Calculated properties

D022 Pd₃Ta, Pd-site Y (Y_{Pd}) (site 2 of 2), 1/27 substitution / HISS / density of states within about 0.4 eV of the Fermi level 0.339 states/eV per atom
rhombohedral Al₂Nb₂Ti₃C₃ (R3̄m), neutral C interstitial (Cᵢ), cell size N_atoms = 40 / HSE / density of states within about 0.4 eV of the Fermi level 0.295 states/eV per atom
ZrTiZnGa (I-4m2), V substituting for Zr, 1 in 8 / HSE / density of states within about 0.4 eV of the Fermi level 0.564 states/eV per atom
tetragonal PdBe₁₂ (I4/mmm), neutral H in an interstitial position (Hᵢ), cell size N_atoms = 52 / HSE / density of states within about 0.4 eV of the Fermi level 0.120 states/eV per atom